Compound; System; Functional; Remark; Relative energy (polar phase set to zero) [meV per 5-atom cell]
an α-In2Se3-type monolayer of In2SSe2 (S-In-Se-In-Se from the bottom); the polar form is the one with its fourfold metal below, in a form with sixfold metals and the middle anion centred (AbCaB), on the polar form's lattice; r²SCAN; not checked against measurements; 84.56
α-In₂Se₃-structured AlGaSSe₂ monolayer ordered Se-Al-S-Ga-Se from its bottom face; ref. polar phase with the 4-coordinated metal on the bottom, reversed-polarization state, fully relaxed lattice; GGA-PBEsol; not checked against measurements; -379.93
an α-In2Se3-type monolayer of Ga2SeTe2 (Te-Ga-Se-Ga-Te from the bottom); in a form with sixfold metals and the middle anion centred (AbCaB), on the polar form's lattice; r²SCAN+rVV10; "not checked against measurements; the gap closes away from the polar form, so it's sensitive to the k-mesh; the polar form has no barrier to reversal"; 706.44
monolayer of GaInSe₃ adopting the α-In₂Se₃ structure, layer sequence Se–In–Se–Ga–Se from top to bottom; also polar but AbBaC-stacked, fixed at the polar form's lattice parameter, the polar form having its fourfold metal underneath; GGA-PBEsol; not checked against measurements; 8.21
α-In₂Se₃-type monolayer of Ga₂SSe₂ (Se-Ga-S-Ga-Se from the bottom); in a form that is polar, but stacked as AbBaC, on the polar form's lattice; GGA-PBEsol; not checked against measurements; 14.73
monolayer In₂O₃ in the α-In₂Se₃ structure; in a form that is polar, but stacked as AbBaC, on its own relaxed lattice; GGA-PBEsol; not checked against measurements; -1.04
Ga₂Se₂Te quintuple layer of α-In₂Se₃ type (Te-Ga-Se-Ga-Se from the top); relative to the polar form with its fourfold metal at the bottom, AbCaB form (both metals sixfold, middle anion centred), on the polar lattice; r²SCAN; "not checked against measurements; the gap closes away from the polar form, so it's sensitive to the k-mesh"; 597.98
α-In₂Se₃-type monolayer of Al₂SeTe₂ (Se-Al-Te-Al-Te from the bottom); also polar but AbBaC-stacked, fixed at the polar form's lattice parameter, the polar form having its fourfold metal underneath; r²SCAN+rVV10; not checked against measurements; -9.44
Ga₂S₂Se quintuple layer of α-In₂Se₃ type (Se-Ga-S-Ga-S from the top); relative to polar (tetrahedral site at bottom), AbCaB stacking with both metal sites octahedral and the middle anion centred, own lattice; r²SCAN+rVV10; not checked against measurements; 482.91
α-In₂Se₃-type monolayer of In₂SeTe₂ (Te-In-Se-In-Te from the bottom); in a form with sixfold metals and the middle anion off-centre, on its own relaxed lattice; GGA-PBEsol; "not checked against measurements; the gap closes away from the polar form, so it's sensitive to the k-mesh"; 80.70
α-In₂Se₃-structured GaInS₂Se monolayer ordered S-Ga-Se-In-S from its bottom face; ref. polar phase with the 4-coordinated metal on the bottom, reversed-polarization state, fully relaxed lattice; GGA-PBEsol; not checked against measurements; 300.76
an α-In2Se3-type monolayer of AlGaSe3 (Se-Al-Se-Ga-Se from the bottom); the polar form is the one with its fourfold metal below, in a form with sixfold metals and the middle anion off-centre, on its own relaxed lattice; r²SCAN; not checked against measurements; 24.85
Al₂S₂Se quintuple layer of α-In₂Se₃ type (Se-Al-S-Al-S from the top); also polar but AbBaC-stacked, fixed at the polar form's lattice parameter, the polar form having its fourfold metal underneath; DFT-LDA; not checked against measurements; 5.65
α-In₂Se₃-structured GaInSSe₂ monolayer ordered Se-Ga-S-In-Se from its bottom face; relative to polar (tetrahedral site at bottom), AbCaB stacking with both metal sites octahedral and the middle anion centred, own lattice; r²SCAN+rVV10; not checked against measurements; 637.13
monolayer Ga₂Te₃ in the α-In₂Se₃ structure; in a form with both metals fourfold, on its own relaxed lattice; r²SCAN; "not checked against measurements; the gap closes away from the polar form, so it's sensitive to the k-mesh; the polar form is unstable"; -146.24
α-In₂Se₃-structured AlGaSe₂Te monolayer ordered Se-Al-Te-Ga-Se from its bottom face; ref. polar phase with the 4-coordinated metal on the bottom, reversed-polarization state, fully relaxed lattice; GGA-PBEsol; "not checked against measurements; rough, as the gap is nearly or fully closed; the gap closes away from the polar form, so it's sensitive to the k-mesh; the polar form is unstable"; -380.62
monolayer of AlGaTe₃ adopting the α-In₂Se₃ structure, layer sequence Te–Ga–Te–Al–Te from top to bottom; relative to polar (tetrahedral site at bottom), AbCaB stacking with both metal sites octahedral and the middle anion centred, own lattice; r²SCAN; "not checked against measurements; the gap closes away from the polar form, so it's sensitive to the k-mesh; the polar form is unstable"; 183.91